DFT results

crystal, symmetry, case, method, remark, result
monoclinic HfO2, P21/c, "Mg on Hf's site next to Nb on Hf's site, charge 0, spin 1/2, about C1 symmetry, nucleus: Mg with 6 O at 2.10 to 2.23 Å, part of the defect, 2.17 Å from the atom with the most spin", PBEsol on HSE06 geometries, this charge is never the stable one; the isotropic part lacks core polarization, isotropic HFCC of magnesium-25 2.03 MHz; b(²⁵Mg) = (A∥ − a)/2 -0.18 MHz
InGaZnO4 in the amorphous state, -, "reaction Zn-O + H2 → Zn-H + H-O of one molecule with one Zn-O bond, at one 2.05 Å bond picked for a low transition state, with the attacked Zn bonded to 4 O, and the leaving O to 2 Ga and 2 Zn at angles of 99°, 113° and 126° to the bond", PBE0-D3(BJ) on r2SCAN+rVV10 geometries, not checked against measurements; a learned potential made the glass; the search is unsure in glasses with a metal, energy of the pre-reaction complex relative to the gas-phase molecule and the bare glass -0.12 eV